Simulation summary

Within B3LYP-D4/C-PCM, the intermediate in the aqueous cleavage of the Si-O bond of Si(OSiH3)2(CH3)-OSiH3 (a cluster model of a low-k organosilicate) by NH3 (3 further explicit waters, etchant at 1 mol/L, associative path; at this point: adduct) is found to have a Si–O_LG distance (LG: leaving group) of 1.762 Å, a new Si–N bond length of 2.089 Å and an entering group–reaction centre–leaving group bond angle of 175 deg.